revTPSS gives RbAlSiO4 (I-4) a calculated smallest direct gap of 4.853 eV.